Calculations on Ga on Ge's site next to N on Ge's site in diamond-cubic Ge [Fd-3m] (at the measured lattice, charge -1, spin 1/2, about C3v symmetry, nucleus: Ga with 1 N at 2.14 Å and 3 Ge at 2.48 Å, part of the defect, 3.4 Å from the atom with the most spin) with HSE (remark: the cell is far too small for this state; sensitive to the k-mesh; rough, as it's sensitive to the k-mesh; the isotropic part lacks core polarization) yield a principal ⁶⁹Ga hyperfine value (smallest in size) of -5.34 MHz, a principal ⁶⁹Ga hyperfine value (middle in size) of -23.4 MHz and a principal ⁶⁹Ga hyperfine value (largest in size) of -23.4 MHz.
With HSE, we obtain for the Li(Zn)-Li(Zn) complex in IGZO [P2/m] (Ga and Zn ordered in rows, charge -1, spin 1/2, about Cs symmetry, nucleus: Ga with 4 O at 1.84 to 1.86 Å, 2.64 Å from the atom with the most spin) (remark: the isotropic part lacks core polarization) a principal ⁶⁹Ga hyperfine value (smallest in size) of -36.7 MHz, a principal ⁶⁹Ga hyperfine value (middle in size) of -37.3 MHz and a principal ⁶⁹Ga hyperfine value (largest in size) of -37.8 MHz.
Calculations on Ga on As's site next to Si on As's site in zinc-blende GaAs [F-43m] (charge 0, spin 1/2, about C1 symmetry, nucleus: Ga with 3 Ga at 2.39 to 2.52 Å, part of the defect and with the most spin) with HSE (remark: sensitive to the k-mesh; rough, as it's sensitive to the k-mesh; the isotropic part lacks core polarization) yield a principal ⁶⁹Ga hyperfine value (smallest in size) of 51.9 MHz, a principal ⁶⁹Ga hyperfine value (middle in size) of -177 MHz and a principal ⁶⁹Ga hyperfine value (largest in size) of -199 MHz.
Calculations on In on Ga's site next to Mn on Ga's site in wurtzite GaN [P63mc] (charge +2, spin 1, about C1 symmetry, nucleus: Ga with 4 N at 1.92 to 2.03 Å, 3.19 Å from the atom with the most spin) with HSE (remark: the isotropic part lacks core polarization) yield a principal ⁶⁹Ga hyperfine value (smallest in size) of 23.3 MHz, a principal ⁶⁹Ga hyperfine value (middle in size) of 23.6 MHz and a principal ⁶⁹Ga hyperfine value (largest in size) of 28.7 MHz.
With HSE, we obtain for the S(O)-N(O) complex in monoclinic gallium oxide (charge 0, spin 1/2, on the O site with 3 Ga at a mean 1.91 Å and the O site with 3 Ga at a mean 1.87 Å, about C1 symmetry, nucleus: Ga with 1 N at 1.94 Å and 5 O at 1.95 to 2.14 Å, 1.94 Å from the atom with the most spin) (remark: this charge is never the stable one; the isotropic part lacks core polarization) a principal ⁶⁹Ga hyperfine value (smallest in size) of -108 MHz, a principal ⁶⁹Ga hyperfine value (middle in size) of -113 MHz and a principal ⁶⁹Ga hyperfine value (largest in size) of -115 MHz.
With HSE, we obtain for Ga on Al's site next to Hf on Al's site in wurtzite AlN [P63mc] (charge 0, spin 1/2, about C1 symmetry, nucleus: Ga with 4 N at 1.93 to 1.95 Å, part of the defect, 3.14 Å from the atom with the most spin) (remark: rough, as it's sensitive to the k-mesh; the isotropic part lacks core polarization) a principal ⁶⁹Ga hyperfine value (smallest in size) of -9.74 MHz, a principal ⁶⁹Ga hyperfine value (middle in size) of -10.8 MHz and a principal ⁶⁹Ga hyperfine value (largest in size) of -13.0 MHz.
With HSE, we obtain for the N(O)-Ga(Mg) complex in magnesium oxide [Fm-3m] (charge -1, spin 1/2, about C4v symmetry, nucleus: Ga with 1 N at 1.90 Å and 4 O at 2.22 Å, part of the defect and with the most spin) (remark: this charge is never the stable one; the isotropic part lacks core polarization) a principal ⁶⁹Ga hyperfine value (smallest in size) of 6164 MHz, a principal ⁶⁹Ga hyperfine value (middle in size) of 6164 MHz and a principal ⁶⁹Ga hyperfine value (largest in size) of 6311 MHz.
With HSE, we obtain for Si on Ga's site next to a vacancy of P in zinc-blende GaP [F-43m] (charge -1, spin 1/2, about C1 symmetry, nucleus: Ga with 3 P at 2.40 to 2.55 Å and 1 Ga at 2.69 Å, 3.45 Å from the atom with the most spin) (remark: a lower, rearranged state exists; the isotropic part lacks core polarization) a principal ⁶⁹Ga hyperfine value (smallest in size) of 212 MHz, a principal ⁶⁹Ga hyperfine value (middle in size) of 219 MHz and a principal ⁶⁹Ga hyperfine value (largest in size) of 236 MHz.